{"compound": "Ta2Nb2C5", "space_group": "Cm", "method": "r²SCAN", "cell length a [Å]": 9.984, "lattice constant b [Å]": 4.381, "unit-cell edge length c [Å]": 7.060, "density [g/cc]": 9.242, "average nearest-neighbour interatomic distance [Å]": 2.153, "angle β between the conventional lattice vectors a and c [degrees]": 135.0}
{"compound": "AuCN", "space_group": "R3m", "method": "DD-PBE0", "theoretical band gap Eg [eV]": 4.5}